Within r²SCAN+rVV10 with the gap of HSE06, with independent particles, LiZrIrSn (F-43m) is found to have a maximum principal index of refraction at λ = 1550 nm of 3.87. Cs2TiSnW2O8(AsO4)2 (Pm) was studied in r²SCAN, where its formation energy from the elements equals -2.11 eV atom⁻¹. Within r²SCAN, Na$_{2}$Mg$_{2}$Al(PO$_{4}$)$_{3}$ (C2) is found to have an ε(0) of 4.7. Within r²SCAN, Ni$_{3}$Be$_{2}$Zn (P4/mmm) is found to have a volume of 9.6 A^3/atom. MgPtH2 (R-3m) was studied in r²SCAN, where its mass density equals 8.48 g/cm3, its energy of cohesion equals 3.42 eV atom⁻¹ and its density of states at the Fermi level equals 0.101 per eV per atom. ScGa$_{3}$S$_{6}$ (P$\bar{3}$1c) was studied in a learned potential, quasi-harmonic to first order, on a structure that the potential relaxed and DFT didn't, where its thermal expansion coefficient along the c axis at 300 K from a machine-learned potential equals 3.2 ×10⁻⁶ K⁻¹. Within r²SCAN+rVV10, ZnGa$_{10}$Al$_{2}$As$_{2}$Se$_{13}$ (Cm) is found to have a volume of 24.1 A^3/atom. TiTaVO$_{6}$ (P4$_{2}$nm) was studied in r²SCAN+U, where its modulus of rigidity equals 93 GPa and its modulus of elasticity in tension equals 247 GPa. Within r²SCAN+rVV10, the GeSb$_{2}$Te (0001) surface (P6$_{3}$mc) is found to have a surface energy of 0.19 J/m². Na$_{2}$SrCaHg$_{2}$Bi$_{2}$ (I$\bar{4}$2d) was studied in r²SCAN+rVV10, where its bulk modulus B equals 32 GPa. Within r²SCAN, ZrOsSb (F$\bar{4}$3m) is found to have a bulk modulus B of 159 GPa. Mg$_{5}$Ge$_{4}$Te$_{9}$ (P$\bar{3}$m1) was studied in HSEsol, where its total magnetic moment per atom equals 0.00 Bohr magnetons per atom. Within Eliashberg theory (on r²SCAN's linear response, with PBEsol's spin-orbit correction), Mo2Re (P-3m1) (spin-orbit: if heavy) is found to have a T$_{c}$ (isotropic Migdal–Eliashberg) of 13.7 K, an anisotropic Eliashberg T$_{c}$ (r2SCAN, with any spin-orbit correction) of 14.1 K, an electron-phonon coupling parameter λ$_{el}$-ph of 1.07, an ω$_{log}$ (r2SCAN, with any SOC correction) of 17.5 meV, a r2SCAN electronic specific heat coefficient γ, including any spin-orbit correction of 11.85 mJ/(mol K²) and an intrinsic London penetration depth from r²SCAN, with any correction for spin-orbit coupling of 33 nm. Experiment gives Mo2Re (phase not stated) a superconducting temperature of 10.8 K. the Pt$_{2}$SiS$_{2}$ (021) surface (Pbcn) was studied in r²SCAN, where its surface energy equals 0.82 J/m². SmNiZn2 (Cmcm) was studied in r²SCAN, where its volume equals 17.2 A^3/atom. the Ti$_{4}$Be$_{2}$C$_{5}$ (01$\bar{1}$3) surface (P$\bar{3}$m1) was studied in r²SCAN, where its WF equals 4.40 eV.